- Mo2 S5 Te3 W2 (Pm), antimony substitutional on tellurium (site 1 of 3), 1 in 6: r2SCAN+D3(BJ) lattice parameter along the a axis 5.715 Å, b-axis lattice constant 3.299 Å, c-axis lattice parameter 13.02 Å, average distance from the dopant site to its 3 nearest neighbors 2.773 Å, per-atom volume change ΔV/V0 -0.306 %
- PtNiCu2 (I-4m2): r2SCAN lattice parameter along the a axis 3.693 Å, c-axis lattice parameter 7.188 Å